First-principles data

formula; space group; theory; energy offset between the first and second valence bands [eV]
HgC12N6H8Cl2; P-1; r2SCAN+rVV10; 0.28
C7H14N4O5S; P1; r2SCAN+rVV10; 0.15
PbTiSiO5; C2/c; r²SCAN; 0.98
NaPbErCl6; P-31c; r2SCAN+rVV10; 0.44
In2Nb3Cl9; C2/m; r²SCAN; 0.94
TlBaIO6; P-31c; r²SCAN; 0.00
K3PrBi2Se6; C2/m; r2SCAN+rVV10; 0.10
Na5CuO2Te; P4/mmm; r²SCAN; 0.00
CeSc2WO8; Cmmm; r²SCAN; 0.12
AuIrTe2; R-3m; r2SCAN+rVV10; 0.00
Cs2NaLuAt6; Fm-3m; r2SCAN+rVV10; 0.00
CsAcPdO3; C2/m; r²SCAN; 0.21
Tl3Al13S21; Cm; r²SCAN; 0.00
C6H7N3OS; P-1; r2SCAN+rVV10; 0.06
InAl11O17; P63/mmc; r²SCAN; 0.00
CsScGeSe3; P21/m; r2SCAN+rVV10; 0.49